Calculated properties

Formula & Case & Functional & Remark & Result \\
\hline
helium–beryllium neutral-atom pair in isolation & lowest electronic state found, relative to the separate atoms & scalar-relativistic PBE0 & not checked against measurements & interaction energy at a separation of 1.2 Å 2.588 eV; interaction energy at a separation of 1.3 Å 2.090 eV; interaction energy at a separation of 1.4 Å 1.718 eV; interaction energy at a separation of 1.5 Å 1.420 eV; interaction energy at a separation of 1.6 Å 1.171 eV; interaction energy at a separation of 1.8 Å 0.779 eV \\
titanium–lutetium neutral-atom pair in isolation & lowest electronic state found, relative to the separate atoms & scalar-relativistic LDA & not checked against measurements & interaction energy at a separation of 0.3 Å 8780.6 eV; interaction energy at a separation of 0.35 Å 5839.0 eV; interaction energy at a separation of 0.4 Å 3978.5 eV; interaction energy at a separation of 0.45 Å 2758.1 eV; interaction energy at a separation of 0.5 Å 1959.7 eV; interaction energy at a separation of 0.6 Å 1060.0 eV \\